Computed values

BN (space group F-43m), S on N's site next to a vacancy of N, charge +1, spin 1/2, about Cs symmetry, nucleus: B with 4 N at 1.55 to 1.56 Å, 2.48 Å from the atom with the most spin, mean of 3 alike | PBEsol on HSE06 geometries (remark: a lower, rearranged state exists) | isotropic ¹¹B hyperfine coupling constant 7.55 MHz | A_dip(¹¹B) (A∥ = A_iso + 2A_dip) 0.98 MHz | nuclear quadrupole coupling constant of ¹¹B 0.26 MHz | spin-up minus spin-down electron count in the atom's Voronoi cell 0.008 electrons